Computed values

Task: estimate the HSE06 hybrid DFT result for the (100) Sc₂La₂Sb₂P surface [I4/mmm] (t_film = 12.0 Å).
Answer: theoretical energy band gap 0.00 eV

Q: What does r2SCAN meta-GGA give for the (110) FeHfScMg surface [P4mm] (t_film = 8.6 Å)?
A: The average DOS within approximately ±0.2 eV of the Fermi level is 0.679 states/eV per atom.

Task: estimate the r2SCAN meta-GGA result for Fe substituting for Cu in Nb4Cu3 [Cmmm] (1 in 12).
Answer: a 4.952 Å, b 8.545 Å, c 5.008 Å, mean dopant–neighbour distance over the 4 closest atoms 2.469 Å and per-atom volume change ΔV/V0 -0.410 %

Q: What does r2SCAN meta-GGA give for a neutral Sr vacancy (3-fold site) in Sr8PtBi5 [I-4] (28-atom cell, from the pure elements) (remark: doubtful: a reported test of magnetic order or of stability may not show what is said of it)?
A: The ΔEf is 2.71 eV.

Q: What does r2SCAN meta-GGA give for a neutral Zr-on-Ni antisite defect (Zr_Ni) (site 2 of 4) in Zn₃Ni₈Zr [P3m1] (36-atom host supercell)?
A: The average displacement of first-nearest-neighbor atoms away from the defect site is 0.079 Å and the largest host-atom relaxation distance is 0.154 Å.

Task: estimate the DFT-LDA result for a neutral Li interstitial defect (Liᵢ) in Nb₂ZrHf₂S₁₀ [P3m1] (45-atom supercell, referenced to the pure elements) (remark: doubtful: it includes the strain energy of another functional's geometry).
Answer: ΔEf -2.15 eV

Q: What does GGA-PBEsol give for the (112̄0) ordered In₀.₆Ga₀.₄P₀.₈Sb₀.₂ surface [R3m] (t_film = 4.1 Å)?
A: The theoretical energy band gap is 1.59 eV.

Q: What does vdW-DF-C09 give for a neutral Se-on-S antisite defect (Se_S) (site 2 of 3) in MoTaS₃Se [R3m] (24-atom supercell, referenced to the pure elements) (remark: doubtful: it includes the strain energy of another functional's geometry)?
A: The ΔEf is 0.84 eV.

Task: estimate the SevenNet-0+D3(BJ) (machine-learned potential) result for ordered BaSn₀.₇₅Ge₀.₂₅O₃ [P1].
Answer: volume 18.5 Å3/atom

Q: What does r2SCAN+D3(BJ)-ATM give for a neutral Y-site vacancy (V_Y) (site 1 of 4) in ordered Y₃Sc₀.₅Al₀.₅N₄ [P2/m] (32-atom host supercell) (remark: doubtful: the moment doesn't fit the electron count, so bands are partly filled on this k-mesh)?
A: The total magnetic moment per cell is 2.001 μB and the maximum spin magnetic moment on a single atom is 0.366 μB.

Task: estimate the TM result for an ultrathin sheet of TaZrHfS₆ [P312] (layer number N = 1).
Answer: vacuum work function 5.23 eV

Q: What does PET-OMat-S (machine-learned potential) give for Tl₂BeGeTe₄ [I4̄2m]?
A: The lowest zone-center optical phonon frequency (negative if imaginary) is 10.63 cm-1.

Q: What does PBEsol+SOC give for a neutral O-site vacancy (V_O) (site 4 of 8) in Ti₃SiO₈ [Pm] (24-atom host supercell)?
A: The total magnetic moment per cell is 1.999 μB, the maximum spin magnetic moment on a single atom is 0.618 μB and the maximum on-site orbital magnetic moment (absolute value) is 0.017 μB.

Task: estimate the r2SCAN meta-GGA result for LaLi₄Sb₃O₈ [I4mm].
Answer: hole effective mass (harmonic mean over directions) 0.383 m₀

Task: estimate the AM05 result for Nb substituting for Si in In2Si2O7 [C2/m] (25% Nb) (remark: doubtful: the moment doesn't fit the electron count, so bands are partly filled on this k-mesh).
Answer: theoretical largest energy gap near the Fermi level 2.409 eV and theoretical HOMO-LUMO gap 0.000 eV

Task: estimate the GGA-PBEsol result for the (100) Ga₂BN₂P surface [Imm2] (t_film = 9.6 Å).
Answer: ionisation energy 5.37 eV

Q: What does DFT-LDA give for a neutral F interstitial defect (Fᵢ) in PbCoO₆At [P312] (27-atom host supercell)?
A: The total magnetic moment per cell is 1.008 μB and the maximum spin magnetic moment on a single atom is 0.289 μB.

Q: What does r2SCAN meta-GGA give for a neutral Mg interstitial (Mgᵢ) in InZn₂Mg₅ [Fmmm] (32-atom supercell, referenced to the pure elements) (remark: doubtful: the cell, or its vacuum, may be too small for this result)?
A: The ΔEf is 0.78 eV.

Task: estimate the r2SCAN meta-GGA result for Y substituting for Nb in δ′-NbN [P63/mmc] (1 in 18).
Answer: average DOS within approximately ±0.4 eV of the Fermi level 0.260 states/eV per atom

Q: What does DFT-LDA give for Cl at the S position (Cl_S) (site 2 of 6) in ScAs₃S₆ [P2₁/m] (1/24 substitution)?
A: The theoretical largest energy gap near the Fermi level is 0.364 eV and the theoretical HOMO-LUMO gap is 0.000 eV.

Q: What does SCAN+rVV10 give for an ultrathin sheet of ordered SnS₀.₅Se₁.₅ [P1̄] (layer number N = 1)?
A: The theoretical energy band gap is 1.17 eV.

Q: What does r2SCAN meta-GGA give for W at the Mo position (W_Mo) (site 2 of 6) in Mo₆Nb₂C₃N₅ [P3m1] (5.56% W-doped)?
A: The a is 2.900 Å, the c is 22.91 Å, the mean dopant–neighbour distance over the 6 closest atoms is 2.205 Å and the per-atom volume change ΔV/V0 is 0.015 %.

Task: estimate the DFT-LDA result for ordered ZrIBr₀.₇₅Cl₀.₂₅ [P1] (remark: doubtful: it includes the strain energy of another functional's geometry).
Answer: energy of mixing ΔE_mix (reference states: ZrICl and ZrIBr, both in space group Cm) 0.339 meV atom⁻¹

Q: What does HSE06 hybrid DFT give for the (001) SnTa surface [P2₁3] (t_film = 8.1 Å)?
A: The theoretical energy band gap is 0.00 eV.

Task: estimate the DFT-LDA result for Nb₂MgS₄ [Pnnm] (remark: doubtful: it includes the strain energy of another functional's geometry).
Answer: formation energy per atom -1.43 eV per atom

Task: estimate the BEEF-vdW result for a neutral Ar interstitial defect (Arᵢ) in PtSrPoO₆ [P312] (27-atom supercell, referenced to the pure elements).
Answer: ΔEf 2.66 eV

Q: What does r2SCAN meta-GGA give for the (010) Rh₃Ta₂ surface [Fdd2] (t_film = 6.6 Å)?
A: The avg. NN distance rNN is 2.489 Å, the slab thickness between the outermost nuclei is 5.574 Å and the smallest interatomic separation is 2.442 Å.

Q: What does MACE-MPA-0 (machine-learned potential) give for the (001) TiGdO₃ surface [Pnma] (t_film = 10.7 Å)?
A: The surface energy γ is 1.05 J/m2.

Q: What does GGA-PBEsol give for the (110) surface of MgZrPtPd [F-43m] (6.9 Å film)?
A: The vacuum work function is 4.11 eV.

Q: What does GGA-PBEsol give for Co at the Al position (Co_Al) in AlB₂ [P6/mmm] (1/18 substitution)?
A: The spin polarization P close to the Fermi level is -11.50 % and the maximum spin magnetic moment on a single atom is 1.286 μB.

Q: What does PET-OMat-S (machine-learned potential) give for Rh₂YCa [P4/mmm] (remark: without LO-TO splitting)?
A: The top zone-centre optical mode is 231 cm-1.

Q: What does r2SCAN meta-GGA give for W substituting for Cr in CrPt2Ni [P4/mmm] (25% W)?
A: The average DOS within approximately ±0.4 eV of the Fermi level is 0.836 states/eV per atom, the spin polarization P close to the Fermi level is 26.55 %, the total magnetic moment per cell is 11.87 μB and the maximum spin magnetic moment on a single atom is 3.283 μB.